Calculated properties

With CCSD(T)//ωB97X-D3(BJ), we obtain for the gas-phase dissociative ionization e⁻ + CrF2 → CrF + F⁺ + 2 e⁻ (remark: not checked against measurements) a 0 K thermochemical limit for the reaction of 22.60 eV.
Calculations on the etch step *AlF3 + HCl(g) → *AlF3-Cl + H (on 1 O) (HCl splitting its H-Cl bond) on fluorinated α-Al2O3(0001), with 15.3 bridging F per nm² (1.37 nm² cell) with RPBE//r2SCAN+rVV10 (remark: not checked against measurements; a surface atom is also pulled from its site; the reacting atom has left the lattice) yield an energy change from the separated reactants to the product of 0.52 eV.
Calculations on the reaction SiH2F2* → SiH2F* + F* on Si-terminated IrSi(011) (axes b < a < c) with RPBE//rev-vdW-DF2 (remark: the path may rise further; only an estimate, as no saddle converged; the reactant is unbound in this method, so this means little) yield an activation energy from the adsorbed reactant of 0.80 eV.
With rev-vdW-DF2//r2SCAN+rVV10, we obtain for the reaction [C4H9S]* + Mo(cht)(CO)3 → [C4H9S]Mo(cht)(CO)2* + CO (Mo(cht)(CO)3 = tricarbonyl(cycloheptatriene)molybdenum) at a full inhibitor layer of butanethiol (bound by BuSH → C4H9S* + ½ H2; 5.9 per nm²) on bare Mo(110) surface (1.54 nm² cell) (remark: not checked against measurements; a higher saddle may lie on the way; a spectator ligand has slipped on or left its metal; from a constrained structure, not a true saddle; the products lie above the transition state) a ΔE‡ relative to the separated reactants of 2.23 eV.